r2SCAN run on amorphous InGaZnO4 of low density (4.75 g/cm³), O atom (neighbours Ga at 1.92 Å (which has 4 O), In at 2.19 Å (5 O), In at 2.23 Å (5 O), Zn at 2.23 Å (4 O); 3.85 Å from the defect) at an O vacancy (charge 0; the missing O was bonded to 2 Ga and 1 Zn; nearest metals Ga at 2.1 Å, Ga at 2.4 Å, Zn at 2.6 Å, In at 3.6 Å and In at 3.6 Å) (remark: not checked against measurements; a learned potential made the glass; with the core hole its sign may differ) finished: initial-state ΔBE(O 1s) vs. the O mean in the defect-free film = 0.03 eV, O 1s binding energy shift without final-state effects, relative to the same atom in the absence of the defect = 0.47 eV
r2SCAN run on amorphous In-Zn oxide (In:Zn = 2:1), O atom (bonded to 3 In and 1 Zn; 2.98 Å from the defect) at an O vacancy (charge +2; the missing O was bonded to 3 In and 1 Zn; nearest metals Zn at 1.9 Å, In at 2.3 Å, In at 2.6 Å, In at 2.7 Å and In at 3.2 Å) (remark: not checked against measurements; a learned potential made the glass; without the cell's charged background, about 0.2 eV higher per unit of positive charge; with the core hole its sign may differ) finished: initial-state ΔBE(O 1s) vs. the O mean in the defect-free film = 0.03 eV, O 1s binding energy shift without final-state effects, relative to the same atom in the absence of the defect = 0.01 eV
r2SCAN run on amorphous phase of In-Ga-Zn-O with 1:1:4 cation stoichiometry, O atom (bonded to 1 In, 1 Ga and 2 Zn; 3.25 Å from the defect) at an O vacancy (charge 0; the missing O was bonded to 4 Zn; nearest metals Zn at 1.5 Å, Zn at 1.8 Å, Zn at 1.9 Å, Zn at 2.8 Å and Zn at 3.3 Å) (remark: not checked against measurements; a learned potential made the glass; with the core hole its sign may differ) finished: initial-state ΔBE(O 1s) vs. the O mean in the defect-free film = 0.25 eV, O 1s binding energy shift without final-state effects, relative to the same atom in the absence of the defect = 0.09 eV
r2SCAN run on non-crystalline In-Zn oxide of metal composition In:Zn = 1:3, O atom (bonded to 1 In and 3 Zn; 2.87 Å from the defect) at an O vacancy (charge 0; the missing O was bonded to 1 In and 3 Zn; nearest metals In at 1.7 Å, Zn at 1.8 Å, Zn at 1.9 Å, Zn at 2.3 Å and Zn at 3.4 Å) (remark: not checked against measurements; a learned potential made the glass; with the core hole its sign may differ) finished: initial-state ΔBE(O 1s) vs. the O mean in the defect-free film = 0.01 eV, O 1s binding energy shift without final-state effects, relative to the same atom in the absence of the defect = -0.10 eV
r2SCAN run on amorphous phase of In-Ga-Zn-O with 2:2:1 cation stoichiometry, O atom (bonded to 1 In and 2 Ga; 3.40 Å from the defect) at interstitial H (charge +1; as a hydroxyl; nearest metals Ga at 2.3 Å, Ga at 2.5 Å, Zn at 2.6 Å, In at 2.7 Å and Zn at 3.2 Å) (remark: not checked against measurements; a learned potential made the glass; without the cell's charged background, about 0.2 eV higher per unit of positive charge; with the core hole its sign may differ) finished: initial-state ΔBE(O 1s) vs. the O mean in the defect-free film = -0.15 eV, O 1s binding energy shift without final-state effects, relative to the same atom in the absence of the defect = 0.06 eV
r2SCAN run on non-crystalline In-Ga oxide of metal composition In:Ga = 3:1, O atom (bonded to 4 In; 3.33 Å from the defect) at interstitial H (charge +1; as a hydroxyl; nearest metals In at 2.4 Å, Ga at 2.7 Å, In at 2.7 Å, In at 2.8 Å and In at 2.9 Å) (remark: not checked against measurements; a learned potential made the glass; without the cell's charged background, about 0.2 eV higher per unit of positive charge; with the core hole its sign may differ) finished: initial-state ΔBE(O 1s) vs. the O mean in the defect-free film = 0.00 eV, O 1s binding energy shift without final-state effects, relative to the same atom in the absence of the defect = 0.13 eV
r2SCAN run on amorphous Ga2O3, O atom (bonded to 3 Ga; 2.68 Å from the defect) at an O vacancy holding two H (charge 0; as two H on metals; the missing O was bonded to 3 Ga; nearest metals Ga at 1.7 Å, Ga at 1.9 Å, Ga at 2.1 Å, Ga at 2.9 Å and Ga at 3.2 Å) (remark: not checked against measurements; a learned potential made the glass; with the core hole its sign may differ) finished: initial-state ΔBE(O 1s) vs. the O mean in the defect-free film = -0.16 eV, O 1s binding energy shift without final-state effects, relative to the same atom in the absence of the defect = 0.00 eV
r2SCAN run on amorphous In-Ga-Zn oxide (In:Ga:Zn = 1:3:6), O atom (bonded to 1 Ga and 2 Zn; 2.55 Å from the defect) at an O vacancy holding one H (charge -1; as H on metal; the missing O was bonded to 2 Ga and 1 Zn; nearest metals Ga at 1.8 Å, Zn at 2.0 Å, Ga at 2.4 Å, Zn at 2.5 Å and Zn at 3.1 Å) (remark: not checked against measurements; a learned potential made the glass; it may ionize in a larger cell; metals trap two of the electrons, and in HSE06 such forms are almost never as stable as charge +1; without the cell's charged background, about 0.2 eV higher per unit of positive charge; with the core hole its sign may differ) finished: initial-state ΔBE(O 1s) vs. the O mean in the defect-free film = -0.46 eV, O 1s binding energy shift without final-state effects, relative to the same atom in the absence of the defect = -0.21 eV
r2SCAN run on amorphous phase of In-Ga-Zn-O with 1:1:2 cation stoichiometry, O atom (of a hydroxyl; neighbours Zn at 2.09 Å (which has 4 O), In at 2.32 Å (5 O); H at 0.975 Å; 0.98 Å from the defect) at an O vacancy holding two H (charge +2; as one H on metal and a hydroxyl; the missing O was bonded to 3 In and 1 Zn; nearest metals Zn at 1.9 Å, In at 2.0 Å, In at 2.3 Å, In at 2.9 Å and Zn at 3.7 Å) (remark: not checked against measurements; a learned potential made the glass; without the cell's charged background, about 0.2 eV higher per unit of positive charge; with the core hole its sign may differ) finished: initial-state ΔBE(O 1s) vs. the O mean in the defect-free film = 0.92 eV, O 1s binding energy shift without final-state effects, relative to the same atom in the absence of the defect = 0.95 eV
r2SCAN run on amorphous In-Ga-Zn oxide (In:Ga:Zn = 2:1:3), O atom (bonded to 1 In, 1 Ga and 2 Zn; 3.49 Å from the defect) at an O vacancy holding two H (charge 0; as two H on metals; the missing O was bonded to 1 In, 1 Ga and 2 Zn; nearest metals Ga at 1.9 Å, Zn at 2.1 Å, Zn at 2.1 Å, In at 2.4 Å and Zn at 3.3 Å) (remark: not checked against measurements; a learned potential made the glass; with the core hole its sign may differ) finished: initial-state ΔBE(O 1s) vs. the O mean in the defect-free film = 0.25 eV, O 1s binding energy shift without final-state effects, relative to the same atom in the absence of the defect = 0.04 eV
r2SCAN run on In2O3 (amorphous), O atom (neighbours In at 2.08 Å (which has 4 O), In at 2.19 Å (4 O), In at 2.24 Å (5 O), In at 2.29 Å (7 O); 2.55 Å from the defect) at an O vacancy (charge 0; the missing O was bonded to 3 In; nearest metals In at 1.8 Å, In at 1.8 Å, In at 2.5 Å, In at 3.4 Å and In at 3.7 Å) (remark: not checked against measurements; a learned potential made the glass; with the core hole its sign may differ) finished: initial-state ΔBE(O 1s) vs. the O mean in the defect-free film = 0.64 eV, O 1s binding energy shift without final-state effects, relative to the same atom in the absence of the defect = 0.42 eV
r2SCAN run on amorphous In-Ga-Zn oxide (In:Ga:Zn = 1:3:2), O atom (bonded to 1 In and 2 Ga; 2.56 Å from the defect) at interstitial H (charge -1; as H on metal; nearest metals Zn at 1.6 Å, Ga at 2.2 Å, Zn at 2.7 Å, Ga at 2.9 Å and In at 3.0 Å) (remark: not checked against measurements; a learned potential made the glass; usually not the lowest form at this charge; without the cell's charged background, about 0.2 eV higher per unit of positive charge; with the core hole its sign may differ) finished: initial-state ΔBE(O 1s) vs. the O mean in the defect-free film = -0.12 eV, O 1s binding energy shift without final-state effects, relative to the same atom in the absence of the defect = -0.13 eV
r2SCAN run on non-crystalline In-Ga oxide of metal composition In:Ga = 1:1, O atom (neighbours In at 2.02 Å (which has 4 O), In at 2.06 Å (5 O), In at 2.16 Å (6 O)), quenched structure 1, no defects (remark: not checked against measurements; a learned potential made the glass) finished: initial-state ΔBE(O 1s) vs. the O mean in the defect-free film = -0.29 eV
r2SCAN run on amorphous phase of In-Ga-Zn-O with 10:1:1 cation stoichiometry, O atom (bonded to 3 In and 1 Ga; 2.97 Å from the defect) at an O vacancy (charge 0; the missing O was bonded to 4 In; nearest metals In at 1.7 Å, In at 2.3 Å, In at 2.6 Å, In at 2.7 Å and Ga at 3.4 Å) (remark: not checked against measurements; a learned potential made the glass; it may ionize in a larger cell; with the core hole its sign may differ) finished: initial-state ΔBE(O 1s) vs. the O mean in the defect-free film = 0.08 eV, O 1s binding energy shift without final-state effects, relative to the same atom in the absence of the defect = 0.03 eV
r2SCAN run on amorphous phase of In-Ga-Zn-O with 4:2:3 cation stoichiometry, O atom (bonded to 3 In and 1 Ga; 3.03 Å from the defect) at an O vacancy (charge 0; the missing O was bonded to 3 In and 1 Zn; nearest metals In at 1.9 Å, In at 2.2 Å, Zn at 2.3 Å, In at 2.3 Å and Zn at 3.2 Å) (remark: not checked against measurements; a learned potential made the glass; it may ionize in a larger cell; with the core hole its sign may differ) finished: initial-state ΔBE(O 1s) vs. the O mean in the defect-free film = 0.04 eV, O 1s binding energy shift without final-state effects, relative to the same atom in the absence of the defect = -0.08 eV